DFT results

Task: estimate the r2SCAN meta-GGA result for GdRu$_2$Si$_2$ in I4/mmm.
Answer: shear modulus 87 GPa and Young's modulus 220 GPa

Q: What does r2SCAN+D4 give for bismuth oxytelluride (Bi$_2$O$_2$Te) in I4/mmm?
A: The calculated least direct gap is 1.46 eV.